MS-B86bl gives Ge₂NbSiTi₃Zr₂ (Amm2, #38) (remark: doubtful: it includes the strain energy of another functional's geometry) an energy relative to the composition-weighted average of Zr₃Ti₃Ge₂Si and Nb₃Ti₃Ge₂Si in their P6̄2m forms of -7.221 meV per atom. MACE-MPA-0 (machine-learned potential) predicts that the (100) surface of Y3Pt (Pnma) (7.0 Å film) has a γ_surf of 0.91 J m-2. GGA-PBEsol gives CoNi₃ (P4/mmm, #123) a cell parameter a of 2.440 Å, a unit-cell parameter c of 6.961 Å, a density of 9.413 g/cm3, a mean nearest-neighbour distance of 2.440 Å and a minimum nearest-neighbour distance of 2.440 Å. r²SCAN gives the (100) surface plane of Cl₄Cs₂I₂Nb (I4/mmm, #139) (15.4 Å thin film) a mean nearest-neighbour distance of 2.793 Å, a vertical distance between the film's topmost and bottommost nuclei of 15.09 Å and a minimum nearest-neighbour distance of 2.386 Å. r²SCAN predicts that bismuth-site indium in BiPt₂Se₃ (R3̄m, #166) (1 out of 4) (remark: doubtful: it includes the strain energy of another functional's geometry) has an energy of substitution of -0.71 eV. HSE gives nitrogen-site selenium (next to 3 Mg and 2 Ta) in Mg₂N₃Ta (C2/c, #15) (1 out of 24) a calculated maximum bandgap in the neighbourhood of the Fermi energy of 2.477 eV and a calculated electronic gap between occupied and empty levels of 0.000 eV. r2SCAN+D3(BJ)-ATM predicts that neutral arsenic on the palladium site (next to 3 As, 8 Pd and 1 Pt) in As₂Pd₈Pt (P1̄, #2) (33 atoms per supercell, pure elements as reference) (remark: doubtful: it includes the strain energy of another functional's geometry) has an energy of formation of 0.15 eV. r²SCAN predicts that the (100) surface plane of AsSc₅Te₅ (C2/m, #12) (6.0 Å thin film) has an electronic DOS in a window of about ±0.2 eV centered on the Fermi energy of 0.595 states/eV per atom. r²SCAN predicts that Au₂Ir₂Mg₈Rh₃Ru (Pm, #6) has a mean interatomic distance between rhodium and its 8 nearest neighbouring atoms of 2.702 Å and a mean interatomic distance between ruthenium and its 8 nearest neighbouring atoms of 2.706 Å. PBEsol+SOC predicts that the (110) surface of Ti4FeZn (P4/mmm) (4.2 Å film) has a magnetization M of 0.25 μ_B/atom. PET-OMAD-S (machine-learned potential) gives AgGa₂LaRh (P4/nmm, #129) an isotropic shear modulus μ (Hill approximation) of 18.11 GPa, a polycrystalline Young's modulus (Hill) of 50.57 GPa, a C11 of 103.0 GPa, a C12 of 76.60 GPa, a C13 of 71.04 GPa and a C33 of 92.15 GPa. DFT-LDA gives Al₁₀CoNi₃Ti₂ (Amm2, #38) (remark: doubtful: it includes the strain energy of another functional's geometry) an enthalpy of formation of -0.58 eV atom⁻¹.